Simulation summary

Crystal; Symmetry; Case; Functional; Result
SnHg3S4; P-43m; +2% biaxial strain in the (001) plane; r2SCAN meta-GGA; "elastic strain energy 1.948 meV/atom; direction-averaged in-plane stress σip (positive for tension) 0.557 GPa"
SrAu2Ga2; P4/nmm, tetragonal; at 1 GPa; r2SCAN meta-GGA; "length of lattice vector a 4.493 angstrom; unit cell dimension c 10.46 angstrom; theoretical density 9.769 g/cc; average nearest-neighbour interatomic distance 2.753 angstrom; shortest bond length from Au to its first coordination sphere 2.560 angstrom; first-shell Au bond distance (max.) 2.620 angstrom"